At the r2SCAN meta-GGA level, VFeNiGa [F-43m, no. 216] shows a ⟨V_Bader⟩(V) of 9.9 Å³, a ⟨V_Bader⟩(Fe) of 12.5 Å³, a ⟨V_Bader⟩(Ni) of 12.8 Å³ and a ⟨V_Bader⟩(Ga) of 12.8 Å³.
According to r2SCAN meta-GGA, Sc2RhPt [Fm-3m] has a ⟨V_Bader⟩(Sc) of 10.1 Å³, a ⟨V_Bader⟩(Rh) of 22.6 Å³ and a ⟨V_Bader⟩(Pt) of 25.8 Å³.
According to r2SCAN meta-GGA, Ti6Pd5Sb [Cmmm] has a ⟨V_Bader⟩(Ti) of 11.2 Å³, a ⟨V_Bader⟩(Pd) of 20.5 Å³ and a ⟨V_Bader⟩(Sb) of 23.6 Å³.
According to r2SCAN meta-GGA, Ir2Zn2Ga [P4/mbm] has a ⟨V_Bader⟩(Ir) of 19.7 Å³, a ⟨V_Bader⟩(Zn) of 12.0 Å³ and a ⟨V_Bader⟩(Ga) of 12.9 Å³.